formula  space group  case  method  remark  result
NaGeH3  P21/m  -  LDA  -  cell volume per atom 12 Å^3/atom
In4GaP2Sb3  R3m  (0001) in-plane biaxial strain of +1%  SevenNet-l3i5+D3(BJ) (machine-learned potential)  -  cell volume per atom 30 Å^3/atom
fluorite-type nickel disilicide  -  -  vdW-DF3-opt2  -  N(E) within ~0.2 eV of EF 0.296 states/eV per atom; mean magnitude of the group velocity on the Fermi surface 6.875 10⁵ m/s
AlGa3P2Bi2  C2  -  B3LYP  doubtful: it includes the strain energy of another functional's geometry  mixing energy relative to Al2PBi and Ga2PBi in the I-42d structure 1.418 meV atom⁻¹
TiTe (titanium monotelluride)  P-6m2  -  PBEsol  -  N(E) within ~0.2 eV of EF 0.305 states/eV per atom; mean magnitude of the group velocity on the Fermi surface 1.931 10⁵ m/s; G_VRH 67.27 GPa; E_VRH 165.1 GPa; C11 148.2 GPa; C12 54.51 GPa
CGe2  I41/amd  -  optPBE-vdW  -  N(E) within ~0.2 eV of EF 0.156 states/eV per atom
L12 Fe3Ga  -  (001) in-plane biaxial strain of -2%  PBEsol+DMFT  -  largest persistent d-electron local moment in the paramagnet 1.843 μB; max. instantaneous d moment 2.351 μB
ScAlBi2O6  Cm  -  LDA  doubtful: the cell and its end members may not have kept one structure  mixing energy relative to ScBiO3 and AlBiO3 in the C2/m structure 18.37 meV atom⁻¹
MnGa2In6  P-62m  -  r2SCAN  without LO-TO splitting  highest Γ-point phonon frequency 160 cm⁻¹
CdYAsSe  R3m  -  r2SCAN  -  cell volume per atom 32 Å^3/atom
CoNi2Ge3  P4/mmm  -  PBEsol  -  E_f -0.1 eV atom⁻¹
Pb2MgI6  P-31m  -  rVV10  without LO-TO splitting  highest Γ-point phonon frequency 175 cm⁻¹